Computed values

Within DFT-LDA, SrMgZr7O16 in P1 is found to have a density ρ of 5.54 g/cm³ and a decomposition energy ΔE_d (compound minus competing phases) of 70 meV per atom. Within r2SCAN+rVV10, Zn3BeSe4 in P-43m, no. 215 is found to have a density ρ of 5.14 g/cm³, a decomposition energy ΔE_d (compound minus competing phases) of 15 meV per atom and a cohesion energy of 3.30 eV per atom. Ga7Si8AsO28 in P1 was studied in DFT (r2SCAN), where its density ρ equals 4.19 g/cm³, its decomposition energy ΔE_d (compound minus competing phases) equals 63 meV per atom and its cohesion energy equals 5.66 eV per atom. Within DFT (r2SCAN), Ca2Al7 in R-3m is found to have a density ρ of 2.46 g/cm³, a decomposition energy ΔE_d (compound minus competing phases) of 23 meV per atom, a cohesion energy of 3.48 eV per atom and an electronic DOS g(E_F) of 0.40 per eV per atom. C4N4Te in P212121, no. 19 was studied in r2SCAN+rVV10, where its density ρ equals 2.71 g/cm³, its decomposition energy ΔE_d (compound minus competing phases) equals 544 meV per atom and its cohesion energy equals 5.31 eV per atom. Within DFT (r2SCAN), Hf4CN4 in I4/m, no. 87 (NM calculation) is found to have a density ρ of 10.20 g/cm³ and a cohesion energy of 7.41 eV per atom. Within r2SCAN+rVV10, Zr3Al in Pm-3m is found to have a density ρ of 6.01 g/cm³, a decomposition energy ΔE_d (compound minus competing phases) of -12 meV per atom, a cohesion energy of 5.73 eV per atom and an electronic DOS g(E_F) of 0.67 per eV per atom. Experimentally, it has a density of 5.971 g/cm³ (X-ray density). Within r2SCAN+D4, Ge2Sb2Se5 in P-3m1, no. 164 is found to have a density ρ of 5.78 g/cm³ and a decomposition energy ΔE_d (compound minus competing phases) of 45 meV per atom. CuAl7Ru8O32 in P-1, no. 2 was studied in DFT (r2SCAN), where its density ρ equals 5.53 g/cm³, its decomposition energy ΔE_d (compound minus competing phases) equals 17 meV per atom and its cohesion energy equals 5.38 eV per atom. Within DFT (r2SCAN), Sc7Ni2Te2 in Imm2, no. 44 is found to have a density ρ of 4.82 g/cm³, a decomposition energy ΔE_d (compound minus competing phases) of 5 meV per atom, a cohesion energy of 4.51 eV per atom and an electronic DOS g(E_F) of 0.74 per eV per atom. Within hybrid DFT (HSE06), Zn8Ge8Sb15As in C2, no. 5 is found to have a density ρ of 5.53 g/cm³ and a decomposition energy ΔE_d (compound minus competing phases) of 25 meV per atom. Within r2SCAN+rVV10, NiCrTe4 in C2/m is found to have a density ρ of 6.91 g/cm³, a decomposition energy ΔE_d (compound minus competing phases) of 37 meV per atom, a cohesion energy of 3.36 eV per atom and an electronic DOS g(E_F) of 0.37 per eV per atom. W7MoSe16 in P-6m2 was studied in r2SCAN+rVV10, where its density ρ equals 8.84 g/cm³, its decomposition energy ΔE_d (compound minus competing phases) equals 0 meV per atom and its cohesion energy equals 5.11 eV per atom. Within DFT (r2SCAN), CdCN2 in R-3m is found to have a density ρ of 4.79 g/cm³, a decomposition energy ΔE_d (compound minus competing phases) of -13 meV per atom and a cohesion energy of 4.59 eV per atom. orthorhombic YFeO3 in Pnma, no. 62 was studied in DFT (r2SCAN), where its density ρ equals 5.71 g/cm³, its decomposition energy ΔE_d (compound minus competing phases) equals 0 meV per atom and its cohesion energy equals 6.27 eV per atom. Experiment gives it a density of 5.667 g/cm³ (perovskite, from unit-cell volume). Rh2P in Fm-3m was studied in DFT (r2SCAN), where its density ρ equals 9.42 g/cm³, its decomposition energy ΔE_d (compound minus competing phases) equals -213 meV per atom, its cohesion energy equals 5.59 eV per atom and its electronic DOS g(E_F) equals 0.30 per eV per atom. Experiment gives Rh2P (Fm-3m) a density of 9.13 g/cm³ (cubic).